{"compound": "InGa2TeSe2", "space_group": "P3m1", "system": "Bi substituting for Te (site 2 of 2), 1 in 8", "method": "rVV10", "remark": "doubtful: the moment doesn't fit the electron count, so bands are partly filled on this k-mesh", "net spin magnetization integrated over the cell [μB]": 0.546, "largest local magnetic moment (spin contribution) [μB]": 0.128}
{"compound": "Te4O9", "space_group": "R-3", "system": "Pb_Te center (6-fold site), substituted fraction x = 1/8", "method": "PBEsol+D3", "remark": "doubtful: the moment doesn't fit the electron count, so bands are partly filled on this k-mesh", "net spin magnetization integrated over the cell [μB]": 0.662, "largest local magnetic moment (spin contribution) [μB]": 0.040}
{"compound": "Al5GaSc2N8", "space_group": "Cm", "system": "neutral V_Al center (site 2 of 4), 64 atoms/cell", "method": "PBEsol", "net spin magnetization integrated over the cell [μB]": 3, "largest local magnetic moment (spin contribution) [μB]": 0.533}
{"compound": "Zn4MgO5", "space_group": "Immm", "system": "Ag_Zn center (site 2 of 2), substituted fraction x = 1/20", "method": "WC", "net spin magnetization integrated over the cell [μB]": 1, "largest local magnetic moment (spin contribution) [μB]": 0.384}
{"compound": "zincblende LiCl", "system": "Pb_Li center, substituted fraction x = 1/27", "method": "SCAN+rVV10", "net spin magnetization integrated over the cell [μB]": 1, "largest local magnetic moment (spin contribution) [μB]": 0.303}
{"compound": "InPO4", "space_group": "I41/amd", "system": "neutral V_P center, 36 atoms/cell", "method": "r²SCAN", "net spin magnetization integrated over the cell [μB]": 1, "largest local magnetic moment (spin contribution) [μB]": 0.677}
{"compound": "Gd2Mo3O12", "space_group": "P-421m", "system": "Cl substituting for O (site 3 of 4), 1 in 24", "method": "PBEsol", "net spin magnetization integrated over the cell [μB]": 29, "largest local magnetic moment (spin contribution) [μB]": 6.872}
{"compound": "Zn4K2SrRb5Ge4", "space_group": "Cm", "system": "far configuration", "method": "PBEsol", "remark": "doubtful", "net spin magnetization integrated over the cell [μB]": 0.249, "largest local magnetic moment (spin contribution) [μB]": 0.007}